DFT results

Pt₂AuCu (P4/mmm, no. 123)
functional: PBEsol
elastic stiffness constant C13: 198.5 GPa
elastic stiffness constant C33: 266.5 GPa
elastic stiffness constant C44: 64.61 GPa
isotropic Poisson ratio (VRH): 0.399
longitudinal sound speed in the polycrystalline material: 3.983 km/s
shear sound speed (polycrystalline): 1.632 km/s

Ca₃SnTe₄ (I-42m, no. 121)
functional: PBEsol
K0: 27 GPa